[r2SCAN] Ti2GaC MAX phase (P6_3/mmc, #194), (11-20) face, 4.6 Å film: mean NN distance = 2.202 Å, slab thickness between the outermost nuclei = 2.908 Å, closest atom–atom distance = 2.009 Å
[r2SCAN] WB2 (R-3m, #166), (11-20) face, 6.0 Å film: mean NN distance = 1.880 Å, slab thickness between the outermost nuclei = 4.667 Å, closest atom–atom distance = 1.651 Å